DFT results

PET-OMat-S (machine-learned potential) gives LuCo (R-3m) a cell volume per atom of 18.4 Å^3/atom.

rev-vdW-DF2 gives Li2O (P42/mnm) a calculated minimum direct band gap of 3.649 eV.

r2SCAN gives Fe4IrAl5 (P4/mmm) a calculated band gap of 0.00 eV.

r2SCAN predicts that Ni2GeSi (P4/nmm) has a formation energy of -0.28 eV atom⁻¹.

HSE06 gives Mg2NiO4 (Cmmm) (on the lattice of Mg2PdO4) a nearest-neighbor distance averaged over all atoms of 1.961 Å and an average distance from the Ni site to its 6 nearest neighbors of 1.905 Å.

PBEsol predicts that Zr2N2O (I4/mmm) (+3% biaxial strain in the (100) plane, other dimensions held) (remark: without LO-TO splitting) has a highest phonon wavenumber at q = 0 (without LO–TO splitting) of 655 cm^-1.

r2SCAN+rVV10 predicts that C6H6O7 (P212121) (at 1.5 GPa) (remark: doubtful) has a me* of 4.86 m_0.

DD-r2SCANH predicts that Ca2GaNbO6 (I4/m) (on the lattice of Sr2GaNbO6) has a calculated band gap of 5.80 eV.

r2SCAN gives MgBeSnPbP4 (Ama2) a formation energy of -0.20 eV atom⁻¹.

HSE06 gives Tl2Al2SeS3 (C2/m) a calculated band gap of 2.83 eV.

BEEF-vdW predicts that Al2TeSe (P-3m1) has a cell volume per atom of 30.4 Å^3/atom.

MACE-MPA-0 (machine-learned potential) predicts that Sc4SnPTe2 (P2/m) (remark: without LO-TO splitting) has a highest phonon wavenumber at q = 0 (without LO–TO splitting) of 273 cm^-1.

PBEsol+U predicts that Mg2MoInO6 (R3) (+2% biaxial strain in the (0001) plane, other dimensions held) has a highest spin magnetic moment among all atomic sites of 1.062 Bohr magnetons.

LDA gives Hf3ZrS8 (C2/m) (remark: doubtful: it includes the strain energy of another functional's geometry) a relative energy vs. R-3m ordering of -0.102 meV atom⁻¹.

PBEsol+DMFT predicts that Mo2Si (P-31m) has a max. long-lived d moment (PM state) of 0.066 Bohr magnetons, a largest instantaneous d-electron local moment of 1.763 Bohr magnetons and a quasiparticle mass renormalization of 1.109.

r2SCAN predicts that V5W2 (R-3m) (on the lattice of Ta5W2) has a DOS near EF (about ±0.2 eV) of 1.431 states/eV per atom.